{"formula": "monoclinic Sr4Ag2HgCd3V6O24", "sg": "No. 15", "case": "temperature: 300, doping: 20", "xc": "DFT-r2SCAN", "complexity factor N_v*K* at an electron doping level of 10²⁰ cm⁻³ and T = 300 K": 0.5, "thermoelectric power factor (PF) anisotropy ratio, best/worst axis, with electron doping optimized for the best axis (T = 300 K)": 8.3, "complexity factor (p-type, 10²⁰ carriers/cm³, 300 K)": 0.1, "ratio of the maximum p-type power factor along the best axis to the worst-axis power factor at the same carrier concentration and 300 K": 1.2}
{"formula": "c-Zr3N4", "sg": "I-43d", "case": "temperature: 300, doping: 20", "xc": "DFT-r2SCAN", "complexity factor N_v*K* at an electron doping level of 10²⁰ cm⁻³ and T = 300 K": 1.8, "thermoelectric power factor (PF) anisotropy ratio, best/worst axis, with electron doping optimized for the best axis (T = 300 K)": 1.0, "complexity factor (p-type, 10²⁰ carriers/cm³, 300 K)": 2.2, "ratio of the maximum p-type power factor along the best axis to the worst-axis power factor at the same carrier concentration and 300 K": 1.0}